Calculated properties

Crystal, Space group, System, Theory, Remark, Theoretical band gap [eV], experimental value
B2 ZnRh, -, -, LDA (VWN), -, 0.0, -
FeRh2Pt, I-4m2, "(100) surface, 5.7 Å film", PBEsol, -, 0.0, -
tetragonal CuTiZr2 (1 1 0), P4/mmm, 4.3 Å film, r²SCAN+D3(BJ)-ATM, -, 0.0, -
tetragonal AgCsCl2 (1 0 0), P4/nmm, 7.4 Å film, HSEsol, -, 3.7, "AgCsCl2 (Cmcm): optical gap 4.38 eV (powder, indirect, microcrystals grown with NaCl additive (Na/Ag = 0.5), Tauc plot)"
tetragonal Al4Ni3Pt (1 0 0), I4/mmm, 8.2 Å film, HSE06, -, 0.0, -
tetragonal ZnRuHf2 (1 1 0), P4/mmm, 13.6 Å film, HSE06, -, 0.0, -
orthorhombic Al5Ru6W, Cmmm, -, r²SCAN+SOC, -, 0.0, -
orthorhombic RhMo2Ta3, Cmmm, -, PBEsol, -, 0.0, -
tetragonal FeCuSr2O3S (1 0 0), P4/nmm, 9.6 Å film, HSE06, doubtful: a reported test of magnetic order or of stability may not show what is said of it, 1.0, -
rhombohedral Cu6PtPdMg4, R-3m, -, r2SCAN, -, 0.0, -
rhombohedral CrCsTe2 (11-20), R-3m, 8.3 Å film, HSE06, -, 0.5, -
tetragonal CuNi2Ti (1 1 0), P4/mmm, 6.4 Å film, HSE12, -, 0.0, -
monoclinic W3Se5Te, Cm, -, rev-vdW-DF2, -, 0.9, -
monoclinic Ga2Ag2SSe3 (1 0 0), C2, 16.3 Å film, HISS, -, 2.5, -
orthorhombic Ru5Nb2Ta (1 0 0), Pbam, 10.8 Å film, HISS, -, 0.0, -
rhombohedral Rh4VMg3, R-3m, -, HISS, -, 0.0, -
Cu2RhMg3, -, "(110) thin film, about 9 Å thick", HSEsol, -, 0.0, -
SeO2, P41212, -, HSE06, -, 3.7, -
tetragonal Ag4Pd5Mg, P4/mmm, -, HISS, -, 0.0, -
IrRhGe4, I41/amd, "(100) surface, 8.3 Å film", r2SCAN, -, 0.0, -
hexagonal Ga2Ir, P-62m, -, HISS, -, 0.0, -
SrAuP, P213, "(001) surface, 9.8 Å film", HSE06, -, 0.6, -
monoclinic Al3BNP3, Cm, -, HSE06, -, 0.9, -
monoclinic GaBaLiP2 (0 0 1), C2/m, 8.3 Å film, r2SCAN, -, 1.0, -